Compound & Case & Method & Remark & ¹⁷O C_Q [MHz] \\
\hline
amorphous InGaZnO4 & O atom (bonded to 2 In, 1 Ga and 1 Zn; 3.84 Å from the defect) at interstitial H (charge +1; as a hydroxyl; nearest metals Ga at 2.4 Å, Zn at 2.5 Å, In at 2.7 Å, Ga at 2.8 Å and In at 3.1 Å) & HSE06 on r²SCAN geometries & such values missed their lab check; a learned potential made the glass & -3.51 \\